First-principles data

RuRhCo (space group P3m1), Zn substituting for Rh, 1 in 9; PBEsol+DMFT; largest lasting magnetic moment of any d shell in the paramagnetic regime 0.637 μ_B; max. instantaneous d moment 1.622 μ_B
CrPt$_{6}$V (space group P4/mmm), substitutional Al impurity at the Pt site (next to 8 Pt and 4 V), 1 in 24; PBEsol+DMFT; largest lasting magnetic moment of any d shell in the paramagnetic regime 3.842 μ_B; max. instantaneous d moment 4.012 μ_B
MoN$_{4}$TiV$_{2}$ (space group P3m1), neutral Ti vacancy defect, 32-atom cell; PBEsol+DMFT; largest lasting magnetic moment of any d shell in the paramagnetic regime 0.315 μ_B; max. instantaneous d moment 1.795 μ_B
SrIrCoO6 (space group P312); PBEsol+DMFT; largest lasting magnetic moment of any d shell in the paramagnetic regime 0.057 μ_B; max. instantaneous d moment 1.276 μ_B
Mn2IrCo3Ga2 (space group P-4m2), neutral Ga-on-Ir antisite, 32-atom cell; PBEsol+DMFT; largest lasting magnetic moment of any d shell in the paramagnetic regime 3.386 μ_B; max. instantaneous d moment 3.579 μ_B
Al$_{2}$Mn (space group Fddd), (010) facet, 9.8 Å film; PBEsol+DMFT; largest lasting magnetic moment of any d shell in the paramagnetic regime 2.748 μ_B; max. instantaneous d moment 3.051 μ_B
CaCrH$_{6}$Na (space group F-43m); PBEsol+DMFT; largest lasting magnetic moment of any d shell in the paramagnetic regime 3.229 μ_B; max. instantaneous d moment 3.409 μ_B
CHfRuW (space group P-6m2), neutral W self-interstitial, 32-atom cell; PBEsol+DMFT; largest lasting magnetic moment of any d shell in the paramagnetic regime 0.109 μ_B; max. instantaneous d moment 1.539 μ_B
Ni3Ti-type Pt$_{3}$Ti, substitutional Cd impurity at the Pt site (site 2 of 2), 8.33% Cd; PBEsol+DMFT; largest lasting magnetic moment of any d shell in the paramagnetic regime 0.249 μ_B; max. instantaneous d moment 1.598 μ_B
TaNiTe2 (space group Pmna), sheet, 1 layer; PBEsol+DMFT; largest lasting magnetic moment of any d shell in the paramagnetic regime 0.047 μ_B; max. instantaneous d moment 0.981 μ_B; m*/m$_{band}$ 1.066
MnNi6Sb (space group P-6m2); PBEsol+DMFT (remark: not the ground state); largest lasting magnetic moment of any d shell in the paramagnetic regime 3.640 μ_B; max. instantaneous d moment 3.778 μ_B
CoF$_{6}$Tl (space group R-3); PBEsol+DMFT; largest lasting magnetic moment of any d shell in the paramagnetic regime 3.807 μ_B; max. instantaneous d moment 3.830 μ_B
RhZr$_{8}$ (space group I4/mmm); PBEsol+DMFT; largest lasting magnetic moment of any d shell in the paramagnetic regime 0.017 μ_B; max. instantaneous d moment 1.235 μ_B; m*/m$_{band}$ 1.005
Mn$_{5}$Ta$_{4}$Ti (space group P4/mmm), (110) facet, 4.3 Å film; PBEsol+DMFT; largest lasting magnetic moment of any d shell in the paramagnetic regime 1.197 μ_B; max. instantaneous d moment 2.292 μ_B; m*/m$_{band}$ 1.774
MnPRh (space group Pnma), (001) facet, 14.0 Å film; PBEsol+DMFT; largest lasting magnetic moment of any d shell in the paramagnetic regime 3.580 μ_B; max. instantaneous d moment 3.720 μ_B
Cs$_{2}$O$_{13}$V$_{5}$ (space group I4mm), substitutional S impurity at the O site (site 4 of 4), 1 in 26; PBEsol+DMFT; largest lasting magnetic moment of any d shell in the paramagnetic regime 0.890 μ_B; max. instantaneous d moment 1.623 μ_B
chromium tetraphosphide (CrP$_{4}$) (space group C2/c), (001) facet, 10.6 Å film; PBEsol+DMFT; largest lasting magnetic moment of any d shell in the paramagnetic regime 1.575 μ_B; max. instantaneous d moment 2.362 μ_B
MnCo3Se4 (space group P-43m), neutral Mn vacancy, 32-atom cell; PBEsol+DMFT; largest lasting magnetic moment of any d shell in the paramagnetic regime 3.636 μ_B; max. instantaneous d moment 3.819 μ_B
S$_{3}$SnTeV (space group P3m1), neutral S-on-Te antisite, 24-atom cell; PBEsol+DMFT; largest lasting magnetic moment of any d shell in the paramagnetic regime 1.099 μ_B; max. instantaneous d moment 2.097 μ_B
Ag20FeCu11 (space group I4mm); PBEsol+DMFT; largest lasting magnetic moment of any d shell in the paramagnetic regime 2.598 μ_B; max. instantaneous d moment 2.733 μ_B
AlCo$_{2}$Mo (space group Fm-3m); PBEsol+DMFT; largest lasting magnetic moment of any d shell in the paramagnetic regime 0.674 μ_B; max. instantaneous d moment 1.772 μ_B
B$_{2}$Ta$_{2}$W, (100) surface slab, about 12 Å thick (on the ordered crystal's own axes), with Nb for the outermost Ta; PBEsol+DMFT; largest lasting magnetic moment of any d shell in the paramagnetic regime 0.078 μ_B; max. instantaneous d moment 1.699 μ_B; m*/m$_{band}$ 1.025
Co$_{2}$Si$_{3}$, (0001) surface slab, about 9 Å thick; PBEsol+DMFT; largest lasting magnetic moment of any d shell in the paramagnetic regime 0.165 μ_B; max. instantaneous d moment 1.330 μ_B; m*/m$_{band}$ 1.188
RhNi4 (space group I4/m), (110) surface, 11.9 Å film; PBEsol+DMFT; largest lasting magnetic moment of any d shell in the paramagnetic regime 0.653 μ_B; max. instantaneous d moment 1.236 μ_B; m*/m$_{band}$ 2.122